Computed values

- CH3O-covered Rh(100), 1.16 nm² cell: optB88-vdW//rev-vdW-DF2 mean formation energy per adsorbate (0.9 per nm², against CH4(g), H2O(g) and H2(g)) 0.57 eV, mean formation energy per adsorbate (2.6 per nm², against CH4(g), H2O(g) and H2(g)) 0.58 eV, mean formation energy per adsorbate (4.3 per nm², against CH4(g), H2O(g) and H2(g)) 0.59 eV, mean formation energy per adsorbate (6.0 per nm², against CH4(g), H2O(g) and H2(g)) 0.59 eV, mean formation energy per adsorbate (6.9 per nm², against CH4(g), H2O(g) and H2(g)) 0.59 eV, mean formation energy per adsorbate (7.7 per nm², against CH4(g), H2O(g) and H2(g)) 0.69 eV